Compound	Symmetry	Method	Remark	Mixing enthalpy with respect to R3 KInI3 and R3 KInBr3 [meV per atom]
Br5IIn2K2	P1	LDA	doubtful: it includes the strain energy of another functional's geometry	5.131